Compound & Case & Theory & Remark & Result \\
\hline
SiCl$_3$* → SiCl$_2$* + Cl* step on Ni-terminated δ-Ni$_2$Si(100), indexed with b < a < c, at an Si precoverage of 13.4 nm⁻² & 1.05 nm² surface supercell & optB88-vdW//rev-vdW-DF2 & the same calculation in rev-vdW-DF2 missed its lab check on clean surfaces' barriers; the barrier may be too high, as the path starts above the reactants' lowest state; the saddle has no imaginary mode on a rigid slab; the surface itself rearranges & energy of the transition state less that on the clean surface, both relative to the gas 0.69 eV \\
otherwise clean silicon(001)-2×1 with a top layer of germanium & band of the antisymmetric Ge-Si stretch of SiH bonded to two Ge and Si (mixed with the motion of the slab's own bonds; one mode per cell) at the reacting site after the step SiH2* → SiH* + H* (bridging neighbouring atoms of two dimers in one row (Ge and Ge)), 2.4 nm² supercell & rev-vdW-DF2 & the product may have lower forms & mean length of the stretching bonds 2.422 Å \\
α-cristobalite SiO2(101) with 4.9 single silanols per nm² & band of the C-C stretch of CH3 bonded to C (mixed with the rock of CH3 bonded to C; the higher in wavenumber of 2 such; one mode per cell) at the reacting site before the step O-Hf(NEtMe)(OH)2* + H2O → O-Hf(OH)3* + HNEtMe (earlier: Hf(NEtMe)4 binds at O-H and loses NEtMe as HNEtMe, then H2O replaces the grafted group's NEtMe with OH, releasing HNEtMe (twice)), 1.6 nm² cell & PBEsol & not checked against measurements; rough, from few k-points & infrared intensity (per cell, summed over both in-plane directions) 2.4 km/mol \\
gaseous GeH3Cl & name: chlorogermane & G0W0@ωB97X-D3(BJ)//ωB97X-D3(BJ) & not checked against measurements & binding energy of occupied level 5 (counted from the highest, with levels of like energy grouped) 24.9 eV \\
(100)-oriented orthorhombic HfO$_2$ on amorphous Al$_2$O$_3$ & O atom (bonded to 3 Al at 1.83 to 1.92 Å and 1 Hf at 2.38 Å; 0.8 Å into the amorphous Al2O3 from the interface) in a stack & HSE06 ΔSCF & atoms' shifts narrowly missed their lab check; one small model of the interface & core-level O 1s binding-energy shift (relative to the mean line inside the amorphous Al2O3) 0.10 eV \\
N2 adsorbed on bare Cu(100) & coverage 0.99 per nm², intact & r2SCAN+rVV10 & - & net Bader charge on the adsorbate -0.13 e; work function change on adsorption -0.15 eV \\
aqueous cleavage of the In-O bond of In(OH)2(H2O)-OGa(OH)2(H2O) (a cluster model of an oxide of In, Ga, Zn or Sn, such as IGZO or ITO) by oxalic acid & 3 additional explicit water molecules, 1 M etchant, pathway in which the metal first binds the incoming group & LC-ωPBE-D3(BJ)/SMD//B3LYP-D4 & this method missed its lab check; the change with temperature is unreliable; the metal has fewer neighbors than in many solids, so may react far more easily than its film; the metal may hold too few waters; ωB97M-V's barriers on metals are below measured ones; forms with a further bridge, which can be much lower, were left out & log10 of the Eyring rate per bond in s⁻¹ (80 °C, 1 mol/L of etchant) 4.9 \\
a-GeS$_2$ & one H2O molecule, at rest in the lowest-energy site of one cell, centered 2.49 Å from the nearest atom of the pristine glass, shortest contact O–Ge 1.94 Å & r2SCAN+rVV10 & a learned potential made the glass & Bader charge of the molecule 0.01 e; longest bond length in the molecule 1.027 Å; largest displacement of an atom of the glass 0.49 Å; strain energy of the glass 0.33 eV \\
wurtzite GaN & F$_{\mathrm{N}}$–Zn$_{\mathrm{Ga}}$ pair, charge 0, spin 1/2, about C1 symmetry, nucleus: Ga with 4 N at 1.94 to 1.95 Å, 3.15 Å from the atom with the most spin & DD-PBE0 on HSE06 geometries & this charge is never the stable one; the isotropic part lacks core polarization & isotropic ⁶⁹Ga hyperfine coupling a 73.6 MHz; axial ⁶⁹Ga hyperfine coupling b (A∥ = a + 2b) 3.06 MHz \\
the transition state of the gas-phase reaction HfCp2Cl2 + SiH(OSiH3)3 → HfHCpCl2 + Si(OSiH3)3(cyclo[CHCHCHCHCH]) & singlet path; second reactant: a molecular model of a hydride; surface modeled: silica & ωB97X-D3(BJ) & - & Si-C distance (forming bond) 2.10 Å; Si-C Mayer bond order (forming bond) 0.66 \\
coherent epitaxial film of Al$_{0.25}$Ga$_{0.75}$N on the (0001) surface of GaN & Ga atom (bonded to 3 N at 1.94 Å; 2.0 Å from the defect's centre; 4.2 Å into the Al0.25Ga0.75N from the interface at the Ga face (0001) of GaN) at an N vacancy (charge +1; 3.5 Å into the Al0.25Ga0.75N from the interface at the Ga face (0001) of GaN) in a stack & HSE06 & one small model of the interface; the alloy is an ordered stand-in & intrinsic-atomic-orbital (IAO) charge of Ga (ground state) 0.67 e \\
polar orthorhombic (Pca21) Hf$_{0.5}$Zr$_{0.5}$O$_2$ with Sr on 6.25% of the cation sites and Ta on 12.5% of the cation sites & no applied stress, Hf$_{13}$Zr$_{13}$Ta$_4$Sr$_2$O$_{64}$ quasirandom supercell (one configuration), homogeneous reversal via polar-spacer layer interchange & r2SCAN+rVV10 & - & mean travel of the anions relative to the cations 0.538 Å; effective charge of an anion over its travel -1.98 e \\
N vacancy near the interface of SiO2 on Si3N4 (model 2) & 2.2 Å from interface 2 in a-Si$_3$N$_4$, coordinated by 3 Si & HSE06 & one site in one model; a metastable level; the glass itself may hold the carrier; not converged with the cell's size; this method missed its lab check & transition level above valence band of amorphous Si3N4 (+2/+1) 0.36 eV; transition level below conduction band of amorphous Si3N4 (+2/+1) 4.08 eV; transition level above valence band of amorphous SiO2 (+2/+1) 2.98 eV; transition level below conduction band of amorphous SiO2 (+2/+1) 4.50 eV \\
amorphous InGaZnO4 with 6.9 OH per nm² & band of the Si-H stretch of SiH3 bonded to O (the 3rd highest in wavenumber of 3 such; one mode per cell) at the reacting site before the step O-SiH3* + H2O → O-SiH2(OH)* + H2 (earlier: SiH3(NiPr2) binds at O-H and loses NiPr2 as HNiPr2), 1.2 nm² cell & PBEsol & such values missed their lab check in r2SCAN+rVV10; one small patch, and a learned potential made the glass & harmonic wavenumber 2040 cm-1 \\
reaction Rh(CH2CHCHCH2)(Cp)* + O* → Rh(cyclo[CCHCHCHCH])(CH2CHCHCH2)* + OH* on Rh(111) precovered with 10.2 O per nm² & 1.57 nm² surface supercell & optB88-vdW//rev-vdW-DF2 & the same calculation in rev-vdW-DF2 missed its lab check on clean surfaces' barriers; an adsorbate's ring lies on the surface, and has nearly left its metal; the barrier may be too high, as the path starts above the reactants' lowest state & activation barrier from the separately adsorbed reactants 1.50 eV \\
polar Pca2₁ Hf$_{0.5}$Zr$_{0.5}$O$_2$ containing Ba on 3.12% of cation sites together with compensating O-site vacancies on 1.56% of O sites & film orientation (001), biaxial strain +2%, one Zr$_{16}$Hf$_{15}$BaO$_{63}$ SQS, switching path: uniform, via Pbcm, oxygen through the cation planes & r2SCAN+rVV10 & not checked against measurements & switching barrier 150.2 meV per formula unit; energy of the reversed state relative to the start, with the dopants left in place 1.0 meV per formula unit; spontaneous polarization (half the charge switched along c) 67.7 μC/cm² \\
amorphous Al$_2$O$_3$ with 7.2 × 10¹⁴ F atoms/cm² & etch step *AlF2 + *O + HF(g) + HF(g) → *AlF2-F + *O-H + HF(g) (HF splitting its H-F bond over AlF2 and O, with a second HF as the proton's relay), Al site, starting bond distances to F/F/O/O = 1.65/1.72/1.79/1.82 Å, 1.11 nm² cell & r2SCAN+rVV10 & one patch of a glass that a learned potential made; one site of one small amorphous model; the surface is metastable, as it has a lower form & length of the new Al-F bond in the product 1.73 Å; length of the new O-H bond in the product 1.01 Å \\
Zr(NMe2)4 adsorbed on fluorinated bixbyite Y2O3(111), with 3.1 bridging F per nm² & molecularly adsorbed at 0.52 per nm² & r2SCAN+rVV10 & not checked against measurements & adsorption energy (negative if bound) -2.73 eV \\
4H-SiC & Ge$_{\mathrm{Si}}$–O$_{\mathrm{C}}$ pair, 4H polytype, charge +1, spin 1/2, on the hexagonal site of C and the quasi-cubic site of Si, about Cs symmetry, nucleus: Ge with 3 C at 1.93 Å, part of the defect and with the most spin & r2SCAN on HSE06 geometries & - & quadrupole coupling eQVzz/h of ⁷³Ge -27.1 MHz; net spin on the atom (in its Voronoi cell) 0.432 electrons \\
amorphous Ga-Zn oxide (Ga:Zn = 1:5) & O atom (bonded to 2 Ga and 2 Zn; 3.19 Å from the defect) at an O vacancy (charge 0; the missing O was bonded to 1 Ga and 2 Zn; nearest metals Ga at 1.5 Å, Zn at 1.5 Å, Zn at 2.2 Å, Zn at 3.2 Å and Zn at 3.6 Å) & LAK on r2SCAN geometries & such values missed their lab check; a learned potential made the glass & quadrupole coupling C_Q of ¹⁷O -1.87 MHz \\
single ruthenium adatom at a close-packed step of Pd(100) & - & transition-state theory on PBEsol & the same calculation in r2SCAN+rVV10 missed its lab check on barriers; the adatom is metastable, as it's lower once it enters or rearranges the surface & rate per path of hopping on the terrace (25 °C) 2.9e-08 s⁻¹; rate per path of hopping on the terrace (100 °C) 0.00031 s⁻¹; rate per path of hopping on the terrace (250 °C) 12 s⁻¹; rate per path of hopping on the terrace (400 °C) 4200 s⁻¹ \\
reaction Ir(C2H4)2(acac)* → Ir(C2H4)2* + acac* on Ir(211) precovered with 2.2 Si per nm² & 1.82 nm² cell, acac: acetylacetonate & rev-vdW-DF2 & this method missed its lab check on clean surfaces' barriers & energy of the transition state relative to the gas-phase reactant -3.07 eV \\
the reaction Mo(NH2)(PF3)* → Mo(PF3)* + NH2* on Mo/N-terminated β-Mo2N(001) & - & harmonic transition-state theory on optB88-vdW//rev-vdW-DF2 & the same calculation in rev-vdW-DF2 missed its lab check on barriers; only an estimate, as no saddle converged & log10 of the forward rate constant in s⁻¹ (200 °C) 7.2; log10 of the forward rate constant in s⁻¹ (300 °C) 8.3; log10 of the forward rate constant in s⁻¹ (400 °C) 9.0 \\
free pair of neutral lutetium and lead atoms & lowest state found, referenced to the free atoms & scalar-relativistic r2SCAN & not checked against measurements; lacks spin-orbit coupling, which matters here & interaction energy (1.2 Å apart) 138.8 eV; interaction energy (1.3 Å apart) 92.47 eV; interaction energy (1.4 Å apart) 61.84 eV; interaction energy (1.5 Å apart) 41.40 eV; interaction energy (1.6 Å apart) 27.64 eV; interaction energy (1.8 Å apart) 11.95 eV \\
reaction Al(C2H5)2(Cp)* → Al(C2H5)2* + (Cp)* on Al-terminated RuAl(100) & - & RPBE//rev-vdW-DF2 & an adsorbate's ring lies on the surface, and has nearly left its metal & activation barrier from the adsorbed reactant 0.37 eV \\
Mg/Nb co-doped tetragonal Hf$_{0.5}$Zr$_{0.5}$O$_2$ (P42/nmc) with 6.25% Mg and 12.5% Nb on the cation sites & fully relaxed Hf$_{13}$Zr$_{13}$Nb$_4$Mg$_2$O$_{64}$ supercell, one special quasi-random structure & r2SCAN & the same calculation in r2SCAN+rVV10 missed its lab check; the tetragonal cell is distorted, and is tetragonal only on average & energy relative to the polar Pca21 phase 34.7 meV per formula unit \\
CuInP2S6-type monolayer of CuGaP2S6 at the transition state of uniform polarization reversal & polar form with dipole up, applied vertical field D/ε0, positive upward, atoms fixed & LDA & not checked against measurements & energy relative to its polar form at 2 V/nm 180.17 meV per 10-atom cell \\
NiF2(110) & reaction Ni(py)* + 2 F* → Ni vacancy + NiF2(py)(g) (py = pyridine) at a top Ni atom (originally bonded to 5 F), 1.20 nm² cell & HSE06-D3(BJ)//r2SCAN+rVV10 & not checked against measurements & desorption energy of the etch product 5.52 eV \\
interstitial H in amorphous In2O3 (in cells of 150 atoms) & model 1 (150 atoms/cell) & r2SCAN + transition-state theory & a learned potential made the glass; the activation energy is too high, to judge by measurements on In-Ga-Zn oxides & log10 of the defect's diffusivity in cm²/s (charge +1, at 100 °C) -17.7; log10 of the defect's diffusivity in cm²/s (charge +1, at 200 °C) -14.3; log10 of the defect's diffusivity in cm²/s (charge +1, at 300 °C) -12.1; log10 of the defect's diffusivity in cm²/s (charge +1, at 400 °C) -10.5 \\
polar orthorhombic Pca21 phase of ZrO$_2$ in which aluminum replaces 12.5% of the cations, filling consecutive cation planes normal to c one at a time, and 3.12% of the oxygen atoms are removed for charge balance & unstressed Zr$_{28}$Al$_4$O$_{62}$ supercell, single-domain, long axis labelled 1, positive 3 along the polarization relative to the fluorite parent phase & HSE06 & not checked against measurements; the polar phase is strongly distorted & elastic constant C11 238 GPa; elastic constant C22 366 GPa; elastic constant C33 371 GPa; elastic constant C23 119 GPa; elastic constant C13 60 GPa; elastic constant C12 94 GPa \\
the reaction Si2H6* → SiH3SiH2* + H* on Si-terminated IrSi(011) (axes b < a < c) precovered with 7.6 Si per nm² & 1.57 nm² cell & optB88-vdW//rev-vdW-DF2 & not checked against measurements & reaction energy (each species adsorbed separately) -1.03 eV \\
gaseous Fe(C2H4)(CO)3 & name: tricarbonyl(ethylene)iron & G0W0@ωB97X-D3(BJ)//ωB97X-D3(BJ) & not checked against measurements; a ground state's spin is unsure & binding energy of occupied level 7 (counted from the highest, with levels of like energy grouped) 8.9 eV; binding energy of occupied level 8 (counted from the highest, with levels of like energy grouped) 11.2 eV; binding energy of occupied level 9 (counted from the highest, with levels of like energy grouped) 11.4 eV; binding energy of occupied level 10 (counted from the highest, with levels of like energy grouped) 13.5 eV; binding energy of occupied level 11 (counted from the highest, with levels of like energy grouped) 14.2 eV; binding energy of occupied level 12 (counted from the highest, with levels of like energy grouped) 14.4 eV \\